First-principles data

AM05 gives a neutral tantalum-site vacancy (site 2 of 4) in Ta4NbCN4 (P3m1, No. 156) (40-site supercell, all Δμ = 0 relative to the elemental phases) (remark: doubtful: it includes the strain energy of another functional's geometry) a ΔEf of 4.1 eV.

vdW-DF-cx predicts that a neutral silver antisite on the yttrium site in YAg5 (F-43m, No. 216) (24-atom cell, Ag-rich growth conditions) (remark: doubtful: it includes the strain energy of another functional's geometry) has a ΔEf of 1.3 eV.

DFT-HSE06 predicts that a neutral scandium-site vacancy (site 2 of 3) in ordered YSc1.5In0.5N3 (C2, No. 5) (36-site supercell, all Δμ = 0 relative to the elemental phases) (remark: doubtful: it includes the strain energy of another functional's geometry) has a ΔEf of 10.5 eV.

PBEsol+D3(BJ) gives a neutral indium-site vacancy (site 2 of 7) in ordered In0.875Ga0.125Te0.25Se0.75 (Pm, No. 6) (32-site supercell, all Δμ = 0 relative to the elemental phases) (remark: doubtful: it includes the strain energy of another functional's geometry) a ΔEf of 2.4 eV.

SevenNet-l3i5 (machine-learned potential) gives a neutral Al-on-Zn antisite in Cu3ZnAl2 (Imma) (24-atom cell, from the pure elements) (remark: doubtful: it relaxed to a cell whose proportions differ from the given one's by over 8%) a ΔEf of -0.1 eV.

DFT-PBEsol gives a neutral Sn vacancy (next to 6 Se) in SnGe2SSe2 (P3m1) (36-atom cell, from the pure elements) (remark: doubtful: it relaxed to a cell whose proportions differ from the given one's by over 8%) a ΔEf of 0.9 eV.

DFT (LDA) predicts that a neutral magnesium-site vacancy (next to 8 Mg) in D03 Mg3Y (32-atom cell, Y-rich growth conditions) (remark: doubtful: it includes the strain energy of another functional's geometry) has a ΔEf of 1.8 eV.

DFT-PBEsol predicts that a neutral tungsten-site vacancy (site 5 of 5) in W5MoN6 (P3m1, No. 156) (48-site supercell, all Δμ = 0 relative to the elemental phases) has a ΔEf of 1.8 eV.

DFT-r2SCAN gives a neutral arsenic antisite on the aluminum site (next to 4 As) in ordered In0.6Al0.4P0.4As0.6 (Imm2, No. 44) (30-site supercell, all Δμ = 0 relative to the elemental phases) a ΔEf of 2.6 eV.

DFT-PBEsol gives a neutral tellurium-site vacancy in ordered CaTe0.75Se0.25 (Pm-3m, No. 221) (32-site supercell, all Δμ = 0 relative to the elemental phases) a ΔEf of 3.9 eV.

DFT-HSE06 predicts that a neutral magnesium-site vacancy in MgZn2WO6 (R3, No. 146) (40-site supercell, all Δμ = 0 relative to the elemental phases) (remark: doubtful: it includes the strain energy of another functional's geometry) has a ΔEf of 9.6 eV.

DFT-PBEsol predicts that a neutral aluminum antisite on the iridium site in IrCoNi2Al4 (I4mm, No. 107) (32-site supercell, all Δμ = 0 relative to the elemental phases) has a ΔEf of 2.1 eV.

DFT (LDA) gives a neutral P-on-Cu antisite (site 2 of 2) in Zr2Cu2GeSiP2 (P-4m2) (32-atom cell, from the pure elements) (remark: doubtful: it includes the strain energy of another functional's geometry) a ΔEf of 2.6 eV.

BEEF-vdW gives a neutral Co vacancy (site 5 of 5) in Co7Ni5 (Pmm2) (36-atom cell, Co-rich) (remark: doubtful: it includes the strain energy of another functional's geometry) a ΔEf of 1.6 eV.

DFT-PBEsol predicts that a neutral antimony-site vacancy (site 6 of 6) in ordered In0.125Ga0.875Sb (Pmm2, No. 25) (32-site supercell, all Δμ = 0 relative to the elemental phases) has a ΔEf of 2.8 eV.

DFT-r2SCAN predicts that the neutral fluorine self-interstitial in Rb2TcF6 (P-3m1, No. 164) (27-site supercell, all Δμ = 0 relative to the elemental phases) has a ΔEf of -2.2 eV.